wurtzite gallium mononitride, Sc_Ga–Li_Ga pair / HSE06 / (0/+) donor level above the valence band: 0.04 eV / (0/+) donor level below the conduction band: 3.15 eV / (−/0) acceptor level above the valence band: 0.61 eV / (−/0) acceptor level below the conduction band: 2.59 eV / (2−/−) double acceptor level above the valence band: 1.13 eV / (2−/−) double acceptor level below the conduction band: 2.07 eV
Cu2 Hg1 S1 Si1 Te3 (Cm), Mg_Cu defect / HSE06 / (0/+) donor level above the valence band: 0.78 eV / (0/+) donor level below the conduction band: 0.01 eV
B1 Na1 O8 S2 (P2/c), H_i defect / HSE06 / (−/+) transition level above the valence band: 4.85 eV / (−/+) transition level below the conduction band: 3.39 eV
Ba2 Cs1 O10 Ta3 (P4/mmm), N_O defect, site 2e at 0 0.5 0.5 / DD-RSH-CAM / (−/0) acceptor level above the valence band: 2.44 eV / (−/0) acceptor level below the conduction band: 2.30 eV